a-InZnO (In:Zn = 1:5), Zn atom (bonded to 4 O; 2.61 Å from the defect) at interstitial H (charge -1; as H on metal; nearest metals Zn at 1.7 Å, Zn at 1.7 Å, Zn at 2.6 Å, In at 2.6 Å and In at 3.3 Å); r²SCAN (remark: such values missed their lab check; a learned potential made the glass; usually not the lowest form at this charge); ⁶⁷Zn quadrupolar coupling constant C_Q: 18.5 MHz; quadrupolar asymmetry: 0.75
single Au atom adsorbed on the Al(111) surface at a biaxial tensile strain of 3%; transition-state theory on PBEsol with r2SCAN+rVV10's prefactor (remark: not checked against measurements; the prefactor is assumed, and may be tenfold off); exchange frequency per pathway with a surface atom at 25 °C: 3.9e+06 s⁻¹; exchange frequency per pathway with a surface atom at 100 °C: 5.2e+07 s⁻¹; exchange frequency per pathway with a surface atom at 250 °C: 1e+09 s⁻¹; exchange frequency per pathway with a surface atom at 400 °C: 5.1e+09 s⁻¹
hydroxylated α-Al2O3(0001), with 15.3 bridging OH per nm², band of the Si-O stretch of O bonded to two Al and Si (mixed with the bend of OH bonded to two Al; skeletal bend at Si bonded to three C and O; one mode per cell) at the reacting site before the step O-SiMe3* + Al2Me6 → O-Al2Me5* + SiMe4 (earlier: SiMe3(NMe2) binds at O-H and loses NMe2 as HNMe2), 1.4 nm² cell; rev-vdW-DF2; average length of the stretching bonds: 1.666 angstrom
reaction HCOOH* → HCO* + OH* on Ru(10-15) precovered with 1.2 dmbd per nm², 1.69 nm² cell, dmbd: 2,3-dimethylbutadiene; harmonic transition-state theory on optB88-vdW//rev-vdW-DF2 (remark: the same calculation in rev-vdW-DF2 missed its lab check on clean surfaces' barriers); log₁₀(k_−1/s⁻¹), reverse step, per site with θ = 1 for each reacting adsorbate, T = 300 °C: 0.5
surface decomposition of CH<sub>3</sub>CCHC(CH<sub>3</sub>)O* to CH<sub>3</sub>CCHCCH<sub>3</sub>* + O* on the Al termination of NiAl(100); harmonic transition-state theory on r2SCAN+rVV10//rev-vdW-DF2 (remark: the same calculation in rev-vdW-DF2 missed its lab check on barriers; a lower path, on which other bonds change too, may exist); log10 of the rate constant of the forward reaction in s⁻¹ at 200 °C: 8.2; log10 of the rate constant of the forward reaction in s⁻¹ at 300 °C: 9.0; log10 of the rate constant of the forward reaction in s⁻¹ at 400 °C: 9.6; log₁₀(k_−1/s⁻¹), reverse step, per site with θ = 1 for each reacting adsorbate, T = 300 °C: -3.3
a-InGaO (In:Ga = 2:1), O atom (bonded to 3 Ga at 1.85 to 1.87 Å), defect-free, quenched sample 5; HSE06 on r2SCAN geometries (remark: such values missed their lab check; a learned potential made the glass); nuclear quadrupole coupling constant C_Q of ¹⁷O: 5.27 MHz
(100) HfF<sub>4</sub> surface, reaction Hf(CH3CN)* + CH3CN(g) → Hf(CH3CN)2* at a top Hf atom (originally bonded to 6 F), 1.52 nm² cell; rev-vdW-DF2//r2SCAN+rVV10 (remark: not checked against measurements; a state may be metastable); reaction energy ΔE for taking up the ligand: -0.87 eV
reactant complex of the gas-phase ligand exchange Ti(CH3)2Cp2 + AlCl3 → Ti(CH3)2CpCl + AlCpCl2, singlet; PW6B95-D3(BJ)//ωB97X-D3(BJ) (remark: not checked against measurements); H − H(separated reactants) at 298 K: -96.9 kJ/mol
interstitial H near the interface of GeO2 on Ge(110), 1.8 Å into the amorphous GeO2 from interface 2, bonded to 1 O at charge +1, bonded to 1 O at charge -1; HSE (remark: one site in one model; one charge is only metastable; the H stays a proton, with its electrons on the stack's own atoms; its depth differs with its charge; this method missed its lab check; includes rebonding); energy level above the valence band of germanium for a vertical change of charge state from 0 to +1: 0.16 eV; relaxation energy after the vertical transition from charge 0 to +1: 0.82 eV; mass-weighted displacement ΔQ between charge states +1 and 0: 10.6 amu^½ Å
anatase TiO<sub>2</sub>(001) bearing 4.7 terminal OH per nm², band of the torsion of OH bonded to Ti (the lower in wavenumber of 2 such; 2 modes per cell), 1.3 nm² cell; GGA-PBEsol (remark: such values missed their lab check in r2SCAN+rVV10; the real surface's full reconstruction is left out); intensity-weighted centroid of the harmonic frequencies: 647 cm-1
β-silicon nitride, titanium substitutional on silicon neighboring antisite silicon on the nitrogen sublattice, charge +3, spin 1, on the N site with 3 Si at a mean 1.74 Å, about Cs symmetry, nucleus: Si with 3 N at 1.70 to 1.75 Å, 2.71 Å from the atom with the most spin, mean of 2 alike; r2SCAN on HSE06 geometries (remark: the isotropic part lacks core polarization); ²⁹Si isotropic hf coupling (A<sub>xx</sub> + A<sub>yy</sub> + A<sub>zz</sub>)/3: -18.7 MHz; b(²⁹Si) (A∥ = a + 2b): -3.14 MHz
Ga7AlAs8 (F-43m), Bi on Al's site, an ordered alloy; HSE (remark: a further charge may be stable); highest stable charge q: 2 e; minimum stable charge state: 0.00 e
a-GaZnO (Ga:Zn = 1:1), Zn atom (bonded to 4 O; 3.74 Å from the defect) at an O vacancy holding one H (charge +1; as H on metal; the missing O was bonded to 2 Ga and 1 Zn; nearest metals Ga at 1.8 Å, Ga at 2.7 Å, Zn at 3.0 Å, Zn at 3.5 Å and Ga at 3.6 Å); LAK on r2SCAN geometries (remark: such values missed their lab check; a learned potential made the glass; the sign means little, as η is near 1); ⁶⁷Zn quadrupolar coupling constant C_Q: -19.0 MHz
(2×2) adatom and rest-atom reconstruction of bare Si(111), Cl atom (bonded to Si of the surface) of reacted SiH2Cl2 (split into ClH2Si (on Si) and Cl (on Si)), coverage 0.65 per nm²; PBEsol ΔSCF on r2SCAN+rVV10 geometries (remark: not checked against measurements; the real surface's full reconstruction is left out; other products may be lower); ΔBE(Cl 2p3/2) vs. Cl bonded to Si in SiH<sub>2</sub>Cl<sub>2</sub>(g): -2.71 eV
Sb_4/O-TiN(111) (full O layer on the next N sites), lowest form found, unreacted with the surface; RPBE (remark: the same calculation in r2SCAN+rVV10 missed its lab check; an idealized termination); E<sub>b</sub> = [n E<sub>adatom</sub>/slab − E<sub>cluster</sub>/slab − (n − 1) E<sub>slab</sub>]/n: 1.91 eV; dissociation energy for loss of one atom as an isolated adatom: 2.88 eV; per-atom atomisation energy of the adsorbed cluster into gas-phase atoms, leaving the clean slab: 2.13 eV; dissociation energy into adsorbed 2-atom and 2-atom clusters: 3.55 eV
α-cristobalite SiO2(101) with 4.9 single silanols per nm², band of the symmetric N-H stretch of NH2 bonded to N and Ru (one mode per cell) at the reacting site after the step O-Ru(EtCp)* + N2H4 → O-Ru(NHNH2)* + EtCpH (earlier: Ru(EtCp)(dmpd) binds at O-H and loses dmpd as Hdmpd; dmpd = 2,4-dimethylpentadienyl), 1.6 nm² cell; rev-vdW-DF2 (remark: such values missed their lab check in r2SCAN+rVV10; the product may have lower forms); harm. freq.: 3283 cm-1
near-interface C dangling bond with three Si neighbours in SiO<sub>2</sub> on the polar 4H-SiC surfaces, 0.8 Å into the 4H-SiC from interface 2, the C face, (000-1), of 4H-SiC against SiO2, total charge 0, reaction: C• + H2S → C-SH + H; HISS (remark: one path at one site in one model; the bonds that change differ from those named; the end is hardly a minimum; not checked against measurements); E<sub>TS</sub> − E<sub>FS</sub>: 0.06 eV; ΔE<sub>rxn</sub>: 2.28 eV
interstitial B at the coincidence interface of B20 CoSi(001) with Ru(0001), one solute atom per 0.96 nm², matched at 5:15 surface cells, rotated by 11.6°, Ru strained by 2.5% and -1.4%; r²SCAN (remark: this method missed its lab check; an idealized interface, with no sites tried inside the Ru; r2SCAN probably overstates its magnetism; the host has moments that may be an artifact; the interface was relaxed in a higher electronic state; the conductor would break within itself first); effect of solute on work of separation, per solute atom, Rice-Wang (positive = cohesion-enhancing, negative = embrittling), Ru-side fracture surface carrying the solute: -0.25 eV; change in work of separation per unit area (solute on the Ru fracture surface): -0.04 J/m^2
O-vacancy defect near the interface of an amorphous La<sub>2</sub>O<sub>3</sub> film on amorphous SiO<sub>2</sub>, 0.5 Å into the amorphous La2O3 from interface 1, at a site bonded to 2 La + 1 Si; HSE (remark: one site in one model; a nearby site is lower; a lower state of another sort isn't counted; not converged with the cell's size; a lower structure may be missing; this method missed its lab check; includes rebonding); vertical defect level above the valence band edge of amorphous La<sub>2</sub>O<sub>3</sub>, charge state +2 to +1: 3.91 eV; relaxation energy after the vertical transition from charge +2 to +1: 2.72 eV; vertical defect level above the valence band edge of amorphous La<sub>2</sub>O<sub>3</sub>, charge state +1 to +2: 1.29 eV; mass-weighted displacement ΔQ between charge states +2 and +1: 16.5 amu^½ Å
m-hafnium oxide, barium substitutional on hafnium neighboring a barium substitutional on hafnium, charge -1, spin 1/2, about C1 symmetry, nucleus: Ba with 10 O at 2.32 to 3.31 Å, part of the defect, 2.45 Å from the atom with the most spin; DD-PBE0 on HSE06 geometries (remark: this charge is never the stable one; the isotropic part lacks core polarization); isotropic ¹³⁷Ba hyperfine coupling a: 61.9 MHz; anisotropic ¹³⁷Ba hyperfine parameter b (A∥ = a + 2b): 23.2 MHz
tantalum phosphide (I4<sub>1</sub>md), freestanding 0.57 nm (001) film, 4 atomic layers, unlike faces with the top one Ta-terminated, with 9 H atoms/nm² adsorbed in an ordered layer on the top face; RPBE on rescaled r2SCAN geometries (remark: the relaxation wasn't fully converged; functionals differ widely on its moments; another spin state competes); N(E<sub>F</sub>) per atom of the conductor: 0.891 states/(eV atom)
wurtzite CdS (P63mc) with In on 6.25% of the Cd sites (1.2×10²¹ cm⁻³), periodic array of neutral dopants, at the undoped r2SCAN+rVV10 lattice, no spin-orbit coupling; r²SCAN (remark: not checked against measurements); spectral weight of the band crossing E<sub>F</sub> after unfolding: 67 %; fraction of the band's weight on indium at the Fermi surface: 27 %; host band weight on the substitution site before doping (at the Fermi surface): 2.9 %
ligand-exchange pathway from SiBr(CH<sub>3</sub>)<sub>3</sub> + Al(CH<sub>3</sub>)<sub>3</sub> to Si(CH<sub>3</sub>)<sub>4</sub> + Al(CH<sub>3</sub>)<sub>2</sub>Br in the gas phase; PW6B95-D3(BJ)//ωB97X-D3(BJ) (remark: not checked against measurements); ΔH<sub>rxn</sub> at 298 K: -62.5 kJ/mol
the gas-phase protolysis MoCp2Cl2 + HI → MoCpCl2I + CpH; ωB97X-D3(BJ); length of the newly formed H–C bond in the second product: 1.11 angstrom; Mayer bond order of the new H-C bond in the second product: 0.92
CH<sub>3</sub>Br–TiSi<sub>2</sub>(131) adsorption system (Strukturbericht C54 substrate, Si/Ti termination, Miller indices in the a < b < c setting); optB88-vdW//rev-vdW-DF2 (remark: the same calculation in rev-vdW-DF2 missed its lab check on binding energies); free energy of adsorption with harmonic vibrational contributions at 200 °C and 10 Pa: 0.09 eV; free energy of adsorption with harmonic vibrational contributions at 300 °C and 10 Pa: 0.31 eV; free energy of adsorption with harmonic vibrational contributions at 400 °C and 10 Pa: 0.53 eV
germanium-I, vanadium substitutional, at the measured lattice, charge -1, spin 1, about Td symmetry, nucleus: Ge with 4 Ge at 2.45 Å, 8.0 Å from the atom with the most spin, mean of 12 alike; DD-PBE0 on HSE06 geometries (remark: the isotropic part lacks core polarization); isotropic ⁷³Ge hyperfine constant: 0.52 MHz; ⁷³Ge dipolar hyperfine constant T (A∥ = a<sub>iso</sub> + 2T): 0.06 MHz
attack of H<sub>3</sub>PO<sub>4</sub>(aq) that breaks the Si–N bond of Si(OH)<sub>3</sub>-NH<sub>2</sub> (a cluster representing silicon nitride), no further explicit waters, etchant at 1 mol/L, associative path; DLPNO-CCSD(T)/CBS//B3LYP-D4 plus ωB97M-V/SMD solvation (remark: this method missed its lab check; ωB97M-V's Si-N barriers are far below those from measured etch rates); effective activation Gibbs energy at 25 °C (maximum rise above the lowest preceding minimum, reactants included): 22.6 kJ/mol; common logarithm of the transition-state theory (TST) rate per bond per second in 1 molar etchant at 25 °C: 8.8
w-aluminum nitride, nitrogen self-interstitial neighboring a nitrogen self-interstitial, charge +1, C1 symmetry, atom: the other of the defect's two N, with 2 N and 2 Al as neighbours; r²SCAN; largest eigenvalue of the on-site force-constant matrix (all other atoms held fixed): 61.2 eV/Å²; second-largest eigenvalue of the single-atom Hessian (all other atoms frozen): 37.1 eV/Å²; on-site IFC (softest axis, other atoms fixed): 5.17 eV/Å²
silicon-germanium bond oxidation by an aqueous etchant of H<sub>2</sub>O<sub>2</sub> plus HF in the SiH(OH)<sub>2</sub>-GeH<sub>3</sub> cluster used to model SiGe, 3 further explicit waters, etchant at 1 mol/L, its parts already together, multistep oxidation; PBE0-D3(BJ)/SMD//B3LYP-D4 (remark: this method missed its lab check; ωB97M-V's barriers for Ge and SiGe are far above those from measured etch rates); effective activation Gibbs energy at 25 °C (maximum rise above the lowest preceding minimum, reactants included): 68.6 kJ/mol; log10 of the pseudo-first-order Eyring rate constant per bond in s⁻¹ at 25 °C and 1 mol/L preassociated etchant: 0.8
an antiparallel bilayer of CdI2-type ZnBr2 in AbC AcB stacking, sites lettered from the bottom, anions in capitals; LDA (remark: not checked against measurements); d<sub>int</sub> (distance between the layers' facing atomic planes): 3.149 angstrom; potential step ΔV (upper minus lower vacuum): 7.2 mV; frequency of the shearing vibration between rigid layers: 13.7 cm-1; rigid-layer LBM frequency: 28.3 cm-1; change in average atomic-site electrostatic potential from the bottom layer to the top layer: 7.5 mV
gas-phase reaction VOCl<sub>3</sub> + CH<sub>3</sub>OH → VO(CH<sub>3</sub>O)Cl<sub>2</sub> + HCl; PW6B95-D3(BJ)//ωB97X-D3(BJ) (remark: the same calculation in ωB97M-V missed its lab check on transition metals' reaction enthalpies); ΔH<sub>rxn</sub> at 298 K: -20.1 kJ/mol
m-ZrO<sub>2</sub>(-111) surface without adsorbates, band of the antisymmetric deformation of CH3 bonded to N (mixed with the umbrella of CH3 bonded to N; the lower in wavenumber of 2 such; one mode per cell) at the reacting site after the step SiMe3(NMe2) → SiMe3* + NMe2*, 1.3 nm² cell; GGA-PBEsol (remark: not checked against measurements; the product may have lower forms); infrared intensity per cell for polarization perpendicular to the surface: 3.8 km/mol